hexagonal GaN, Ga-on-N antisite defect, charge +3, spin 1/2, about Cs symmetry, nucleus: Ga with 3 N at 1.89 Å, 3.38 Å from the atom with the most spin by PBEsol on HSE06 geometries (remark: this charge is never the stable one; the isotropic part lacks core polarization) → isotropic ⁶⁹Ga hyperfine coupling a 54.8 MHz, axial ⁶⁹Ga hyperfine coupling b (A∥ = a + 2b) 8.46 MHz
beta-Ga2O3 [C2/m], N on O's site next to N on O's site, charge -1, spin 1/2, on the O site with 3 Ga at a mean 1.87 Å and the O site with 3 Ga at a mean 1.87 Å, about C2h symmetry, nucleus: Ga with 1 N at 1.90 Å and 5 O at 1.97 to 2.15 Å, 1.9 Å from the atom with the most spin, mean of 2 alike by DD-PBE0 on HSE06 geometries (remark: this charge is never the stable one; the isotropic part lacks core polarization) → isotropic ⁶⁹Ga hyperfine coupling a -83.3 MHz, axial ⁶⁹Ga hyperfine coupling b (A∥ = a + 2b) 1.86 MHz